DFT results

compound	symmetry	case	method	remark	result
InGaZnO₄	P2/m	complex formed by a Ga antisite on the Zn site and the O self-interstitial (Ga(Zn)–Oᵢ), Ga and Zn ordered in rows, charge 0, spin 1/2, about C1 symmetry, nucleus: Zn with 6 O at 2.00 to 2.29 Å, 2.29 Å from the atom with the most spin	r²SCAN on HSE06 geometries	this charge is never the stable one	⁶⁷Zn quadrupolar coupling constant CQ -9.58 MHz; spin density integrated over the atom's Voronoi cell 0.020 electrons
ZnO	-	complex formed by Ga at the Zn position and a Zn-site vacancy (GaZn–VZn), charge +1, spin 1, about Cs symmetry, nucleus: Zn with 4 O at 1.94 to 2.00 Å, 2.0 Å from the atom with the most spin, mean of 2 alike, the lower in isotropic coupling's size of 2 such	hybrid DFT (HSE06)	-	⁶⁷Zn quadrupolar coupling constant CQ 17.1 MHz; asymmetry parameter of the electric-field-gradient (EFG) tensor 0.35; spin density integrated over the atom's Voronoi cell 0.005 electrons; PAW-sphere s spin population of the atom -0.005 electrons; net p-electron spin within the atom's projector augmented-wave sphere -0.006 electrons; d contribution to the site's PAW-sphere spin magnetisation 0.016 electrons